Simulation summary

Within LAK on r2SCAN geometries, an O atom (bonded to 2 In and 1 Zn; 3.76 Å from the defect) at an O vacancy (charge 0; the missing O was bonded to 3 In and 1 Zn; nearest metals Zn at 1.6 Å, In at 2.1 Å, In at 2.3 Å, In at 2.8 Å and In at 2.9 Å) in amorphous In-Ga-Zn oxide (In:Ga:Zn = 5:1:6) (remark: such values missed their lab check; a learned potential made the glass) is found to have a quadrupole coupling C_Q of ¹⁷O of 5.04 MHz.